First-principles data

formula	symmetry	system	method	result
Al2Ga3N3P2	Cm, No. 8	-	PET-OMat-S (machine-learned potential)	G_Hill 76.45 GPa; E_VRH 188.8 GPa; isotropic Poisson ratio (VRH) 0.234; empirically predicted hardness HV 11.54 GPa; longitudinal acoustic velocity (polycrystalline average) 7.251 km/s; aggregate shear-wave velocity VS 4.271 km/s
Nb-W-Co compound Nb5W4Co	P4/mmm, No. 123	-	SevenNet-l3i5 (machine-learned potential)	G_Hill 47.19 GPa; E_VRH 132.5 GPa; C11 283.7 GPa; C12 203.7 GPa; C13 200.8 GPa; C33 285.3 GPa
NbSi6C3Ge4	R3m	-	PET-MAD-S 1.6 (machine-learned potential)	G_Hill 51.01 GPa; E_VRH 133.0 GPa; C11 173.8 GPa; C12 63.98 GPa; C13 75.72 GPa; C33 255.1 GPa
GeSb4Se7	P-3m1, No. 164	-	rev-vdW-DF2	G_Hill 26.54 GPa; E_VRH 65.44 GPa; C11 93.12 GPa; C12 24.11 GPa; C13 25.20 GPa; C33 48.67 GPa
Al3NiPdPtZr3	P-62m, No. 189	-	MACE-MPA-0 (machine-learned potential)	G_Hill 42.53 GPa; E_VRH 115.3 GPa; highest zone-center phonon frequency of the computed cell 317.5 cm⁻¹; energy relative to the ordered P-6 structure -0.299 meV/atom; isotropic Poisson ratio (VRH) 0.355; longitudinal acoustic velocity (polycrystalline average) 4.987 km/s
Zr-Mn-Pd compound ZrMnPd6	P4/mmm, No. 123	lattice fixed to that of TaMnPd6	MACE-MPA-0 (machine-learned potential)	G_Hill 77.81 GPa; E_VRH 204.3 GPa; C11 300.9 GPa; C12 92.38 GPa; C13 148.5 GPa; C33 254.3 GPa
LaZnP (lanthanum zinc phosphide)	P63/mmc, No. 194	-	PBEsol	G_Hill 61.07 GPa; E_VRH 149.7 GPa; C11 175.3 GPa; C12 58.58 GPa; C13 58.70 GPa; C33 124.9 GPa
Na4Al3Ge (sodium aluminum germanide)	Pmm2, No. 25	-	PET-OMAD-S (machine-learned potential)	G_Hill 16.43 GPa; E_VRH 40.72 GPa; isotropic Poisson ratio (VRH) 0.239; longitudinal acoustic velocity (polycrystalline average) 4.596 km/s; aggregate shear-wave velocity VS 2.691 km/s; θD from elastic constants 314.8 K
Br4IK5	C2/m, No. 12	-	PET-MAD-S 1.6 (machine-learned potential)	G_Hill 8.47 GPa; E_VRH 21.06 GPa; isotropic Poisson ratio (VRH) 0.244; longitudinal acoustic velocity (polycrystalline average) 2.973 km/s; aggregate shear-wave velocity VS 1.730 km/s; θD from elastic constants 170.4 K
Y-Pt-Zn compound Y2PtZn	P4/mmm, No. 123	-	SevenNet-l3i5 (machine-learned potential)	G_Hill 22.27 GPa; E_VRH 61.31 GPa; C11 115.0 GPa; C12 71.42 GPa; C13 68.42 GPa; C33 100.2 GPa
HfMoSe4	P-3m1	-	rVV10	G_Hill 26.18 GPa; E_VRH 64.28 GPa; C11 108.8 GPa; C12 19.07 GPa; C13 17.63 GPa; C33 50.48 GPa
ScGa2YN4 (scandium gallium yttrium nitride)	Pmm2, No. 25	-	PET-OMat-S (machine-learned potential)	G_Hill 42.75 GPa; E_VRH 115.9 GPa; isotropic Poisson ratio (VRH) 0.356; longitudinal acoustic velocity (polycrystalline average) 6.264 km/s; aggregate shear-wave velocity VS 2.965 km/s; θD from elastic constants 411.5 K
rock-salt cesium hydride	-	-	PET-OMat-S (machine-learned potential)	G_Hill 6.91 GPa; E_VRH 16.66 GPa; C11 21.33 GPa; C12 3.51 GPa; C44 5.82 GPa; isotropic Poisson ratio (VRH) 0.206
Li4NpO5	I4/m	-	SevenNet-0 (machine-learned potential)	G_Hill 46.09 GPa; E_VRH 116.5 GPa; C11 126.0 GPa; C12 52.63 GPa; C13 51.05 GPa; C33 189.5 GPa
Ge3Mg4N8Si	P-4, No. 81	-	PET-OMAD-S (machine-learned potential)	G_Hill 78.78 GPa; E_VRH 202.4 GPa; C11 254.2 GPa; C12 95.57 GPa; C13 136.3 GPa; C33 174.5 GPa
Ru-Co-Ag compound Ru2Co2Ag	I4mm, No. 107	-	PET-OMat-S (machine-learned potential)	G_Hill 84.20 GPa; E_VRH 216.9 GPa; C11 325.1 GPa; C12 77.60 GPa; C13 130.1 GPa; C33 218.8 GPa